First-principles data

Crystal  System  Theory  Wiberg index of the scissile Si–As bond to the leaving group  IAO atomic charge at the Si centre [e]  Leaving-arsenic IAO charge [e]
second transition state in the aqueous cleavage of the Si-As bond of SiH2(OH)-AsH2 (a cluster model of arsenic-doped silicon) by OH⁻ with N(CH3)4⁺  3 further explicit waters, etchant at 1 mol/L, its parts already together, associative path; at this point: Si-As breaks  ωB97M-V/SMD//B3LYP-D4  0.32  1.27  -0.62